First-principles data

With HSE06, we obtain for Zn_Hf near the a-HfO2/a-InGaZnO4 interface (within a-HfO2, 1.3 Å beyond interface 2, first shell of 6 O) (remark: one site in one model; a metastable level; this method missed its lab check; includes rebonding) a vertical level above valence band of amorphous InGaZnO4 (charge -1 to -2) of 3.43 eV, a relaxation energy after the vertical transition (charge -1 to -2) of 1.57 eV, a vertical level above valence band of amorphous InGaZnO4 (charge -2 to -1) of 0.63 eV, a relaxation energy after the vertical transition (charge -2 to -1) of 1.23 eV and a mass-weighted displacement ΔQ between the charge states (-1/-2) of 6.6 amu^½ Å. Calculations on O_i near the a-SiO2/a-InGaZnO4 interface (host a-SiO2, depth from interface 1: 1.8 Å, bonded neighbors: 2 Si at q = +2, 2 Si at q = -2) with HSE06 (remark: one site in one model; a metastable level; includes a wider rearrangement of the stack; the defect moves or rebonds away from this site; not converged with the cell's size; an unsure charge correction; its depth differs with its charge; this method missed its lab check; includes rebonding) yield a vertical level above valence band of amorphous InGaZnO4 (charge +1 to +2) of -0.08 eV, a relaxation energy after the vertical transition (charge +1 to +2) of 1.49 eV and a mass-weighted displacement ΔQ between the charge states (+2/+1) of 8.8 amu^½ Å.